Calculated properties

Compound; Space group; Case; Functional; Remark; Substitutional energy [eV]
Nb3B2; P4/mbm, tetragonal; Al substituting for Nb (Al_{Nb}) (6-fold site), on 1 of 18 sublattice sites; PBEsol; -; 2.35
Pt4SrP6; C2/c, monoclinic; As substituting for P (As_{P}) (site 3 of 3), on 1 of 24 sublattice sites; HSE06; doubtful: it includes the strain energy of another functional's geometry; 0.33
CdS₇Zn₆; R3m; B dopant on a Zn site (site 2 of 6), 1 of 18 replaced; r2SCAN; -; 3.91
InAg6Sb; P4/mmm, tetragonal; Li substituting for Ag (Li_{Ag}) (next to 8 Ag, 2 In and 2 Sb), on 1 of 24 sublattice sites; PBEsol; -; -0.75